r²SCAN gives tetragonal Sc3AuAl2 [P4/mmm] a V/N of 19.3 Å³/atom.

HSE06 predicts that a neutral Rh vacancy in Sr6RhPt [P-31c] (32-atom cell) has a N(E) within ~0.4 eV of EF of 0.564 states/eV per atom.

PET-MAD-S 1.6 (machine-learned potential) gives monoclinic MgCd2STe2 [Cm] a compression modulus of 43 GPa.

HSE06 gives a Cl substitutional on Te (Cl_Te) in tetragonal ScPd5Te [P4/mmm] (1 in 4) a substitution energy E_sub of 1.69 eV.

BEEF-vdW predicts that a Mo substitutional on Ta (Mo_Ta) in rhombohedral Ta2V3Ni [R-3m] (1 in 8) has a N(E) within ~0.4 eV of EF of 1.147 states/eV per atom.

HSE06 predicts that a N substitutional on C (N_C) in rhombohedral Ti2CSb [R-3m] (1 in 7) has a substitution energy E_sub of -1.31 eV.

mBEEF predicts that the (11-20) facet of rhombohedral K5AuP2 [R-3m] (13.9 Å film) has a VBM depth below vacuum of 2.51 eV.

HSE06 predicts that Pd8GaTe2 [P-1] (remark: doubtful: it includes the strain energy of another functional's geometry) has a formation energy from the elements of -0.56 eV per atom.